Simulation summary

According to TPSS, SnGe5C2 (space group R3m) (-1.5% biaxial strain in the (0001) plane) has a calculated band gap of 0.00 eV.
According to GAM, tetragonal Hf3ScTi4P4 (space group I4mm) has a density of states within about 0.4 eV of the Fermi level of 0.529 states/eV per atom and an energy of mixing from ScTiP and HfTiP in the P4/nmm structure of 0.196 meV/atom.
At the DFT-r2SCAN level, monoclinic Ca4Cu3AuGa2 (space group Cm) ((001) in-plane biaxial strain of -1%) shows a lattice constant a of 6.875 Å, a lattice constant b of 8.879 Å, a lattice constant c of 6.984 Å, a density of 5.488 g/cm³, a mean distance to the nearest neighbour of 2.721 Å and a shortest distance from Au to its first shell of neighbours of 2.642 Å.
According to MACE-MPA-0+D3(BJ) (machine-learned potential), monoclinic In2GaAlAs3P (space group Cm) (under biaxial strain of +2% in the (001) plane, other dimensions fixed) (remark: without LO-TO splitting) has a highest zone-center phonon of 329 cm-1.
According to GAM, rhombohedral Hg4Zn3Se2Te5 (space group R3m) has a formation energy of -0.16 eV/atom.
According to MVS, orthorhombic B2PSb (space group Pmc21) has a calculated smallest direct gap of 0.667 eV.
According to HSE06+D3(BJ), triclinic YBrCl2 (space group P1) has a formation energy of -2.51 eV/atom.
At the DFT-PBEsol level, cubic Pb5Si3 (space group P-43m) (remark: without LO-TO splitting) shows a highest zone-center phonon of 284 cm-1.
According to DFT-PBEsol, cubic Co3Si (space group Pm-3m) (under biaxial strain of +1.5% in the (111) plane, other dimensions fixed) has a magnetic moment of 0.32 μB/atom.
At the GFN1-xTB (tight binding) level, orthorhombic Ga3BP4 (space group Pmm2) shows an elastic Debye temperature of 428.1 K.
At the DFT-PBEsol level, MgLaPtAu (space group R3m) shows a resistivity times mean free path, ρλ (mean over directions) of 16.38 10⁻¹⁶ Ω m², a resistivity times mean free path, ρλ (in the basal plane) of 13.42 10⁻¹⁶ Ω m², a resistivity times mean free path, ρλ (along c) of 29.30 10⁻¹⁶ Ω m², a Poisson's ratio (Hill average) of 0.328, a longitudinal speed of sound in a polycrystal of 3.514 km/s and a transverse speed of sound in a polycrystal of 1.778 km/s.
At the DFT-r2SCAN level, L12 TiRh3 (under uniaxial strain of -1.5% in the [111] direction) shows a lattice constant a of 3.810 Å, a density of 10.71 g/cm³, a mean distance to the nearest neighbour of 2.678 Å, a shortest distance from Ti to its first shell of neighbours of 2.678 Å, a longest distance from Ti to its first shell of neighbours of 2.710 Å and a mean transverse strain of 0.330 %. When unstrained TiRh3 (AuCu3 type, Pm-3m) is measured, a = 3.821 Å. When unstrained TiRh3 (Pm-3m) is measured, the density is 10.51 g/cm³.
According to DFT-PBEsol, cubic NaScOsH6 (space group F-43m) (using the NaLaOsH6 cell parameters) has a calculated smallest direct gap of 2.259 eV.
According to HSEsol, ReCoB2 (space group Amm2) has a lowest optical phonon at the zone centre (negative if imaginary) of 119.9 cm⁻¹.
According to DFT-r2SCAN, Zr4RhIn (space group P4/mmm) has a volume of 21.1 Å³/atom.
At the DFT-HSE06 level, Al4HfTiO10 (space group Amm2) shows a lowest optical phonon at the zone centre (negative if imaginary) of 90.02 cm⁻¹.
At the DFT-PBEsol level, tetragonal K2NaLiS2 (space group P-4m2) shows a lattice constant a of 4.425 Å, a lattice constant c of 7.156 Å, a density of 2.041 g/cm³ and a mean distance to the nearest neighbour of 2.837 Å.
At the AK13 level, rhombohedral InGaAl3Sb5 (space group R3m) shows a hole mass (harmonic mean over directions) of 0.211 m_e.
At the DFT-PBEsol level, rhombohedral Zr2AlN (space group R-3m) (using the Zr2InN cell parameters) shows a lowest optical phonon at the zone centre (negative if imaginary) of 131.9 cm⁻¹.
At the DFT-r2SCAN level, stannite ZnAg2SnTe4 shows a density of 5.868 g/cm³, a mean distance to the nearest neighbour of 2.718 Å, a lattice constant a of 6.273 Å, a lattice constant c of 13.09 Å and a mean distance from the Zn site to its 4 nearest neighbours of 2.680 Å.
At the DFT-HSE06 level, Ca2HgF6 (space group Immm) (-2.4% biaxial strain in the (001) plane) shows a calculated smallest direct gap of 4.984 eV.
At the PET-MAD-S 1.6 (machine-learned potential) level, hexagonal Zr4SeS (space group P-6m2) shows an elastic constant C44 of 60.58 GPa, a Poisson's ratio (Hill average) of 0.313, a longitudinal speed of sound in a polycrystal of 5.141 km/s, a transverse speed of sound in a polycrystal of 2.683 km/s and an elastic Debye temperature of 322.9 K.
According to LC-ωPBE, tetragonal LaYGeMoO8 (space group I-4) (remark: doubtful: the cell is unstable against strain in DFT) has an elastic constant C11 of 235.7 GPa, an elastic constant C12 of 136.7 GPa, an elastic constant C13 of 90.61 GPa, an elastic constant C33 of 209.2 GPa and an elastic constant C44 of 38.62 GPa.
According to r²SCAN+rVV10, monoclinic Hf2ZrTi3N6 (space group C2/m) (at 9 GPa) has a density of states within about 0.4 eV of the Fermi level of 0.365 states/eV per atom.